Calculated properties

LiVO2 [I41/amd], neutral oxygen vacancy, 32-site supercell, all Δμ = 0 relative to the elemental phases; GGA-PBEsol (remark: doubtful); E_f: 5.4 eV
Cs2BiCl5 [I4mm], neutral interstitial chlorine, 32-site supercell, all Δμ = 0 relative to the elemental phases; HSE; E_f: 0.2 eV
WMo2Se6, neutral Se-on-Mo antisite (site 1 of 2) in a sheet, 27-atom cell, from the pure elements; GGA-PBEsol; E_f: 5.2 eV
SrZnGa [Imm2], neutral interstitial argon atom, 24-site supercell, all Δμ = 0 relative to the elemental phases; MACE-MPA-0 (machine-learned potential); E_f: 0.2 eV
CrCo2GaC [P4/mmm], neutral gallium-on-cobalt antisite, 30-site supercell, all Δμ = 0 relative to the elemental phases; PET-OMat-S (machine-learned potential); E_f: 1.7 eV
Pd2CuSn [Pmmm], neutral Cu vacancy (next to 8 Pd and 4 Sn), 32-atom cell, from the pure elements; MACE-MPA-0 (machine-learned potential); E_f: 0.4 eV
ordered Cd0.5Hg0.5Te [P3m1], neutral cadmium-on-tellurium antisite (site 6 of 6), 36-site supercell, all Δμ = 0 relative to the elemental phases; BEEF-vdW (remark: doubtful: it includes the strain energy of another functional's geometry); E_f: 1.7 eV
In4Ga2PAs5 [Pm], neutral arsenic-on-gallium antisite (site 1 of 2), 24-site supercell, all Δμ = 0 relative to the elemental phases; HSE (remark: doubtful: it includes the strain energy of another functional's geometry); E_f: 2.3 eV